First-principles data

Task: estimate the DFT-r2SCAN result for AsO16P3Sc2V2 (Cm) (spins alternating (001) planes).
Answer: magnetic moment 0.00 μB per atom

Q: What does AM05 give for Mn2Pd9Zr (P4/mmm) (+2.4% uniaxial strain along [100])?
A: The magnetic moment is 0.70 μB per atom.

Q: What does v2-sregTM give for CaCoGe2Ni (P42/mmc)?
A: The magnetic moment is 0.20 μB per atom.

Task: estimate the DFT-r2SCAN result for Cr2Fe3Sn3 (Pmmm).
Answer: magnetic moment 1.53 μB per atom

Task: estimate the HSEsol result for Ga5RuU (P4/mmm) (remark: not the ground state).
Answer: magnetic moment 0.31 μB per atom

Task: estimate the DFT-r2SCAN result for CrBi4Te7 (C2/m).
Answer: magnetic moment 0.33 μB per atom

Q: What does DFT-PBEsol give for Al3Mn2Pd (P4/mmm) (spins ferromagnetic)?
A: The magnetic moment is 0.69 μB per atom.

Q: What does DFT-HSE06 give for TiAlTa2O8 (P2)?
A: The magnetic moment is 0.08 μB per atom.

Task: estimate the DFT-r2SCAN result for Ba5O14V5 (P-3m1) (+0.5% biaxial strain in the (0001) plane).
Answer: magnetic moment 0.29 μB per atom

Task: estimate the DFT-PBEsol result for Co2Mn3Ni4Pt3 (P2/m) (+2.25% shear strain between [100] and [010]).
Answer: magnetic moment 1.27 μB per atom

Q: What does DFT-PBEsol give for CoCuRu (Pmm2)?
A: The magnetic moment is 0.49 μB per atom.

Task: estimate the DFT-PBEsol result for CoNi4Ru3 (Cmm2).
Answer: magnetic moment 0.17 μB per atom

Task: estimate the PBEsol+U result for Mn2SmSn2 (I4/mmm).
Answer: magnetic moment 1.10 μB per atom

Task: estimate the DFT-r2SCAN result for Cu2FeGa (P4/mmm).
Answer: magnetic moment 0.60 μB per atom

Q: What does DFT-HSE06 give for LaCoNb2O7Br (P4/mmm) (+1.5% biaxial strain in the (001) plane, other dimensions held)?
A: The magnetic moment is 0.25 μB per atom.

Q: What does DFT-r2SCAN give for Ni3Pb (Pm-3m) (on the lattice of Pd3Pb)?
A: The magnetic moment is 0.41 μB per atom.

Q: What does MS-PBEl give for MnN3Sr3 (P63/m)?
A: The magnetic moment is 0.17 μB per atom.

Task: estimate the DFT-r2SCAN result for AlMn (P4/mmm) (+2.4% biaxial strain in the (001) plane) (remark: not the ground state).
Answer: magnetic moment 0.00 μB per atom

Task: estimate the DFT-PBEsol result for Co5Ni3Pt2 (P3m1).
Answer: magnetic moment 1.13 μB per atom

Q: What does DFT-PBEsol give for AgAl4CoNiPt (Pmmm)?
A: The magnetic moment is 0.05 μB per atom.

Task: estimate the PBEsol+SOC result for Al3Ce2Pt4Zn (P-4m2) (on the lattice of Ce2Pt4ZnSn3).
Answer: magnetic moment 0.18 μB per atom

Task: estimate the DFT-PBEsol result for Cu2S4VZn (I-4) (on the lattice of Cu2ZnSnS4).
Answer: magnetic moment 0.12 μB per atom

Q: What does DFT-HSE06 give for La2MnFeO6 (R-3)?
A: The magnetic moment is 0.70 μB per atom.

Task: estimate the DFT-HSE06 result for CoFe4Pt3 (C2/m).
Answer: magnetic moment 1.99 μB per atom